Calculated properties

UVC2 (Pnma, No. 62) by r2SCAN+rVV10 → bulk elastic modulus 253 GPa
ScRhAl (I4mm, No. 107) by DFT-r2SCAN → shear modulus G 61.4 GPa, Young's modulus of elasticity 158 GPa
pyrite-type palladium diantimonide by DFT-r2SCAN → shear modulus G 37 GPa, Young's modulus of elasticity 98 GPa
orthorhombic lutetium molybdate by DFT-HSE06 → computed band gap Eg 5.5 eV
ZrSeS2 (P21/m) by optB86b-vdW → magnetization M 0.0 μB/atom
chalcopyrite copper aluminum diselenide by DFT-r2SCAN → electronic contribution to the dielectric constant from r2SCAN 6.95 [lab value: electronic permittivity 6.3 (chalcopyrite, from refractive index squared)]
Hf3SiO8 (I-42m, No. 121) by DFT-HSE06 → computed band gap Eg 6.3 eV
Ti5N2(510) surface (C2/c, No. 15) by DFT-PBEsol → work function φ 4.1 eV
lanthanum tantalate (LaTaO4) (Pbcm, No. 57) by DFT-r2SCAN → enthalpy of formation -3.5 eV/atom
CuHgAuSnTe4 (I-4, No. 82) by r2SCAN+rVV10 → atomic volume 31 Å^3/atom
ScZrN2 (P4/mmm, No. 123), germanium dissolved at low concentration by DFT-r2SCAN → Ge solution enthalpy 2.42 eV, heat of solution of germanium at its solubility limit 2.89 eV, ΔV per Ge atom 15.4 Å3
HfNb2Re(013) surface (Immm, No. 71) by DFT-r2SCAN → surface energy per unit area 2.6 J m⁻²
gallium ferrite (FeGaO3) (R-3, No. 148) by DFT-HSE06 → atomic volume 10 Å^3/atom
V2RuGe(331) surface (F-43m, No. 216) by DFT-r2SCAN → surface energy per unit area 2.0 J m⁻²
DyY2Ni (Pnma, No. 62) by DFT-r2SCAN → bulk elastic modulus 52 GPa
Ca7ZnSc16Se32 (C2/m, No. 12) by HSEsol → computed band gap Eg 1.4 eV
RbMn4Se8 (R-3m, No. 166) by r2SCAN+U → enthalpy of formation -0.7 eV/atom
CuCdGaS3 (Cm) by derived from HSE06, and from the study of doping limits (r2SCAN, against HSE06's band edges) → energy span from the hole-doping limit to the electron-doping limit 1.35 eV
indium monosulfide (InS) (P6_3/mmc, No. 194) by r2SCAN+rVV10 → bulk elastic modulus 32 GPa
Ti2VMo2 (I4/mmm) by DFT-r2SCAN (remark: the magnetic order is undecided) → largest atom-resolved magnetic moment 0.42 μ_B, magnetisation μ0M 0.00 T, magnitude of the spin polarisation of the Fermi-level density of states 0.00 %, energy of the lowest non-ferromagnetic order relative to the ferromagnetic state 0.0 meV per magnetic atom
Y4N3 (R-3m), (0001) surface by DFT-r2SCAN (remark: on (0001), next to Y) → E_ads(dissociated H2, adjacent fragments, r2SCAN) -2.47 eV
Ca2LaSnN (P4/mmm, No. 123) by DFT-r2SCAN → enthalpy of formation -1.2 eV/atom
rankinite (tricalcium disilicate) by G0W0 with the Bethe-Salpeter equation (from r2SCAN) → computed optical band gap (G0W0-BSE) 6.66 eV, lowest direct excitonic transition energy from G₀W₀ and the Bethe–Salpeter equation 6.66 eV, computed electron–hole binding energy counted in the optical gap E_opt 0.76 eV
ordered Hf0.5Zr0.5Zn(310) surface (Fm-3m, No. 225) by DFT-r2SCAN → work function φ 3.9 eV